Simulation summary

AgTa3 (space group Pm-3n, cubic)
functional: r²SCAN
density: 15.25 g/cm³
mean distance to the nearest neighbour: 2.684 Å
lattice constant a: 5.214 Å
mean distance from the Ag site to its 12 nearest neighbours: 2.915 Å